First-principles data

Calculations on hexagonal Pd2Si (palladium silicide) in #189 (Fe2P structure, sheared on the (0001) plane in the [-12-10] direction, all other stresses zero) with r²SCAN yield a distance between the Pd-Si neighbours that the load stretches most (at 0% shear strain) of 2.651 Å, a distance between the Pd-Si neighbours that the load stretches most (at 1.4% shear strain) of 2.663 Å, a distance between the Pd-Si neighbours that the load stretches most (at 3.5% shear strain) of 2.685 Å, a distance between the Pd-Si neighbours that the load stretches most (at 7% shear strain) of 2.781 Å, a distance between the Pd-Si neighbours that the load stretches most (at 10.5% shear strain) of 2.957 Å and a distance between the Pd-Si neighbours that the load stretches most (at 12.2% shear strain) of 3.033 Å.